Simulation summary

Calculations on Ba2Pt2Zn [R-3m, No. 166] (lattice parameters set to Ba2Rh2Zn values) with r2SCAN meta-GGA yield a mean NN distance of 2.853 angstrom and an avg. NN distance at the Pt site (7 neighbors) of 2.831 angstrom.

Calculations on SrLa2S2F4 [I4/mmm, No. 139] (+1% (001) biaxial strain, out-of-plane dimension fixed) with HSE06 hybrid DFT yield a mean NN distance of 2.623 angstrom, a shortest S–neighbor distance in the first coordination shell of 2.917 angstrom and a distance from sulfur to the furthest atom in its first coordination sphere of 3.194 angstrom.

Calculations on HfIrBi [F-43m] (on the lattice of HfCoBi) with r2SCAN meta-GGA yield a mean NN distance of 2.660 angstrom and an avg. NN distance at the Ir site (8 neighbors) of 2.660 angstrom.

With r2SCAN meta-GGA, we obtain for TaWN [P31m] (on the lattice of TaNbN) a mean NN distance of 2.115 angstrom and an avg. NN distance at the W site (3 neighbors) of 2.122 angstrom.

Calculations on zinc fluorotitanate [Fm-3m, No. 225] (+3% (001) biaxial strain, out-of-plane dimension fixed) with r2SCAN meta-GGA yield a mean NN distance of 1.900 angstrom, a shortest F–neighbor distance in the first coordination shell of 1.886 angstrom and a distance from fluorine to the furthest atom in its first coordination sphere of 2.106 angstrom.

Calculations on GeSi7C8 [F-43m] (on the lattice of SnSi7C8) with r2SCAN meta-GGA yield a mean NN distance of 1.916 angstrom and an avg. NN distance at the Ge site (4 neighbors) of 1.978 angstrom.

Calculations on GeIn4STe6 [P-3m1, No. 164] (lattice parameters set to GeSc4STe6 values) with r²SCAN+rVV10 yield a mean NN distance of 2.845 angstrom and an avg. NN distance at the In site (6 neighbors) of 2.909 angstrom.

Calculations on SrMgIn2Zn2 [P-3m1, No. 164] (lattice parameters set to SrMgAg2Zn2 values) with r2SCAN meta-GGA yield a mean NN distance of 2.810 angstrom and an avg. NN distance at the In site (7 neighbors) of 2.868 angstrom.

Calculations on ScAlO3 [Pmc21] (on the lattice of YAlO3) with r2SCAN meta-GGA yield a mean NN distance of 1.897 angstrom and an avg. NN distance at the Sc site (8 neighbors) of 2.332 angstrom.

Calculations on AgCuAl2 [P63mc] (on the lattice of IrCuAl2) with r2SCAN meta-GGA yield a mean NN distance of 2.479 angstrom and an avg. NN distance at the Ag site (11 neighbors) of 2.687 angstrom.

Calculations on ZrCu2Hg [Fm-3m] (on the lattice of ZrCu2Zn) with r2SCAN meta-GGA yield a mean NN distance of 2.668 angstrom and an avg. NN distance at the Hg site (8 neighbors) of 2.668 angstrom.

Calculations on LiScSTe [P3m1, No. 156] (lattice parameters set to LiLuSTe values) with HSE06 hybrid DFT yield a mean NN distance of 2.586 angstrom and an avg. NN distance at the Sc site (3 neighbors) of 2.642 angstrom.